Calculated properties

In experiments on MgSiO3 (enstatite, Pbca), the size of the birefringence is 0.009 (single crystal, at 589 nm, natural gem mineral). magnesium metasilicate ilmenite was studied in PBEsol (remark: doubtful: two programs disagree under PBEsol), where its optical birefringence (extraordinary minus ordinary) equals -0.032.
Mg2CdZn2Se5 [I-4m2] was studied in PBEsol (remark: doubtful: two programs disagree under PBEsol), where its optical birefringence (extraordinary minus ordinary) equals -0.030.
In the lab, BaTiO3 (P4mm) shows a size of the birefringence of 0.064 (single crystal, at 600 nm). Within r2SCAN, rhombohedral barium titanium oxide [No. 160] (remark: doubtful: two programs disagree under PBEsol) is found to have an optical birefringence (extraordinary minus ordinary) of -0.110.
ScAl4N5 [I-4m2] was studied in PBEsol, where its optical birefringence (extraordinary minus ordinary) equals 0.015.
tetragonal Li2HgI4 [No. 121] (at p = 0.5 GPa) was studied in PBEsol (remark: doubtful: two programs disagree under PBEsol), where its optical birefringence (extraordinary minus ordinary) equals -0.036.
Cu4ZrS4 [I-42m] was studied in PBEsol (remark: doubtful), where its optical birefringence (extraordinary minus ordinary) equals -0.039.
tetragonal BaAcGaO4 [No. 107] was studied in r2SCAN+D3(BJ) (remark: doubtful), where its optical birefringence (extraordinary minus ordinary) equals 0.028.
tetragonal YCuOTe [No. 129] was studied in PBEsol (remark: doubtful: two programs disagree under PBEsol), where its optical birefringence (extraordinary minus ordinary) equals -0.242.
tetragonal Sr2ZnTe2F2 [No. 115] was studied in r2SCAN (remark: doubtful: two programs disagree under PBEsol), where its optical birefringence (extraordinary minus ordinary) equals -0.285.
Within PBEsol, 3C-aluminium nitride is found to have an optical birefringence (extraordinary minus ordinary) of 0.000.